{"formula": "B6P", "sg": "R-3m, rhombohedral", "xc": "r²SCAN", "calculated widest DOS gap near the Fermi level E_F [eV]": 2.682, "calculated HOMO-LUMO gap [eV]": 2.682, "measured": "band gap 3.3 eV (300 K, indirect)"}
{"formula": "In3Al2P3As2", "sg": "Cm, monoclinic", "xc": "PET-OMAD-S (machine-learned potential)", "bulk modulus B [GPa]": 66}